{"compound": "K2SnZrSe4", "space_group": "P2/m", "system": "Zr-site In, substituted fraction x = 1/4", "method": "DFT-r2SCAN", "length of lattice vector a [angstrom]": 7.290, "b lattice parameter [angstrom]": 4.139, "lattice constant c [angstrom]": 7.859, "⟨dNN⟩ (dopant site, 6-fold coordination) [angstrom]": 2.828, "volume change per atom [%]": -0.111}
{"compound": "hafnium trisulfide", "space_group": "P21/m", "system": "Hf-site Sc, substituted fraction x = 1/8", "method": "HSE06+D3(BJ)", "remark": "doubtful: it includes the strain energy of another functional's geometry", "ΔE_sub [eV]": 1.26}
{"compound": "Cs2AgIrCl6", "space_group": "Fm-3m", "system": "(110) face, 10.7 Å thick layer", "method": "PET-OMat-S (machine-learned potential)", "surface energy [J/m^2]": 0.18}
{"compound": "Ca2Sc3Se6", "space_group": "C2/m", "method": "r2SCAN+D3(BJ)-ATM", "average volume per atom [Å³ per atom]": 24.0}
{"compound": "CaZnAs", "space_group": "C2/m", "system": "(010) face, 8.4 Å thick layer", "method": "HSE12s", "remark": "doubtful: it includes the strain energy of another functional's geometry", "surface energy [J/m^2]": 0.65}
{"compound": "V7W2Mo2", "space_group": "C2/m", "system": "(001) face, 5.7 Å thick layer", "method": "r2SCAN+rVV10", "work function φ [eV]": 3.98}
{"compound": "In5NP2As2", "space_group": "Cm", "system": "(010) face, 4.1 Å thick layer", "method": "r2SCAN+rVV10+SOC", "remark": "doubtful: it includes the strain energy of another functional's geometry", "surface energy [J/m^2]": 0.63}
{"compound": "SrLa2RuO6", "space_group": "R-3", "system": "neutral La vacancy, 30-atom cell, from the pure elements", "method": "MACE-MPA-0 (machine-learned potential)", "formation enthalpy [eV]": 6.56}
{"compound": "MnFe2F8", "space_group": "I-42m", "system": "(110) face, 10.0 Å thick layer", "method": "DFT-HSE06", "remark": "not the ground state", "ionization potential [eV]": 8.74}
{"compound": "Mo2CuAl9", "space_group": "P312", "system": "neutral antisite Cu on the Mo sublattice (next to 12 Al), 36 atoms/cell", "method": "EV93", "density of states within about 0.4 eV of the Fermi energy [states/eV per atom]": 0.409}
{"compound": "tetragonal magnesium cobalt hydride", "system": "Co-site Fe, substituted fraction x = 1/8", "method": "DFT-r2SCAN", "net spin magnetic moment per cell [μB]": 1, "largest atomic spin magnetic moment [μB]": 0.508}
{"compound": "Ru2NiAl2", "space_group": "I4mm", "method": "MVS", "calculated band-gap energy [eV]": 0.00}
{"compound": "Zn2InSb2", "space_group": "P-3m1", "system": "(11-20) face, 8.6 Å thick layer", "method": "r2SCAN+SOC", "remark": "doubtful: it includes the strain energy of another functional's geometry", "surface energy [J/m^2]": 0.44}
{"compound": "MgCdSSe", "space_group": "Cm", "system": "(010) face, 10.4 Å thick layer", "method": "r2SCAN+D4", "electron affinity χ [eV]": 3.64}
{"compound": "GeSi2", "space_group": "I41/amd", "system": "neutral Ge vacancy, 30 atoms/cell", "method": "r2SCAN+rVV10", "calculated E_gap (HOMO-LUMO) [eV]": 0.000}
{"compound": "SrCuSn2", "system": "thin (001)-oriented layer, roughly 9 Å in thickness, outermost Sn sites occupied by Pb", "method": "DFT-PBEsol", "density of states within about 0.2 eV of the Fermi energy [states/eV per atom]": 0.488}
{"compound": "CaCo2Sb2", "space_group": "I4/mmm", "system": "(100) face, 8.5 Å thick layer", "method": "DFT-r2SCAN", "mean NN distance [angstrom]": 2.597, "z_max − z_min of the slab's atomic positions [angstrom]": 7.933, "separation of the closest pair of atoms [angstrom]": 2.490}
{"compound": "Sb6S4Te5", "space_group": "C2/m", "system": "freestanding sheet, 2 ML", "method": "HSE06+D3", "electron affinity χ [eV]": 4.60}
{"compound": "Cu3Au-type Ni3Sn", "system": "Sn-site Y, substituted fraction x = 1/8", "method": "HSE12", "density of states within about 0.4 eV of the Fermi energy [states/eV per atom]": 0.333}
{"compound": "chalcopyrite copper aluminum ditelluride", "system": "Al-site Mn, substituted fraction x = 1/10", "method": "DFT-r2SCAN", "length of lattice vector a [angstrom]": 6.048, "lattice constant c [angstrom]": 12.00, "⟨dNN⟩ (dopant site, 4-fold coordination) [angstrom]": 2.692, "volume change per atom [%]": 0.177}
{"compound": "SrCuAs", "space_group": "P63/mmc", "system": "(11-20) face, 6.3 Å thick layer", "method": "PET-MAD-S 1.6 (machine-learned potential)", "surface energy [J/m^2]": 1.01}
{"compound": "MgMoN2", "space_group": "P63/mmc", "system": "Hf substituting for Mo, 5.56% Hf", "method": "DFT-r2SCAN", "length of lattice vector a [angstrom]": 2.925, "lattice constant c [angstrom]": 10.51, "⟨dNN⟩ (dopant site, 6-fold coordination) [angstrom]": 2.177, "volume change per atom [%]": 0.875}
{"compound": "Lu2Ni2In", "space_group": "P4/mbm", "system": "In-site Hg, substituted fraction x = 1/6", "method": "DFT-PBEsol", "density of states within about 0.4 eV of the Fermi energy [states/eV per atom]": 0.672}
{"compound": "Ag2H2OFI", "space_group": "P21", "system": "F-site Br, substituted fraction x = 1/4", "method": "DFT-r2SCAN", "length of lattice vector a [angstrom]": 5.047, "b lattice parameter [angstrom]": 7.932, "lattice constant c [angstrom]": 6.293, "⟨dNN⟩ (dopant site, 2-fold coordination) [angstrom]": 2.209, "volume change per atom [%]": 10.20}
{"compound": "Y3Au4Ga2", "space_group": "C2/m", "system": "(001) face, 7.7 Å thick layer", "method": "r2SCAN+SOC", "remark": "doubtful: it includes the strain energy of another functional's geometry", "surface energy [J/m^2]": 1.10}
{"compound": "Na3CrO4", "space_group": "I-42m", "system": "(100) face, 5.0 Å thick layer", "method": "DFT-HSE06", "ionization potential [eV]": 4.08}
{"compound": "Mo4As3P", "space_group": "Pm", "system": "Sb substituting for As (site 1 of 3), 1 in 12", "method": "vdW-DF2", "density of states within about 0.4 eV of the Fermi energy [states/eV per atom]": 0.668}
{"compound": "LiBa4B3N6", "space_group": "Im-3m", "method": "DFT-r2SCAN", "enthalpy of formation [eV per atom]": -1.22}
{"compound": "LaRhPdP2", "space_group": "P4/nmm", "system": "(100) face, 4.2 Å thick layer", "method": "DFT (LDA)", "work function φ [eV]": 4.26}
{"compound": "BaCu4As2", "space_group": "R-3m", "system": "(10-10) surface, 3.6 Å film", "method": "DFT-r2SCAN", "density of states within about 0.2 eV of the Fermi energy [states/eV per atom]": 0.336}
{"compound": "beta-GaS", "space_group": "P63/mmc", "system": "Si substituting for S, 1 in 16", "method": "r2SCAN+D3(BJ)-ATM", "ΔE_sub [eV]": 3.85}
{"compound": "Sr6SeTe5", "space_group": "C2/m", "method": "MACE-MPA-0 (machine-learned potential)", "enthalpy of formation [eV per atom]": -1.81}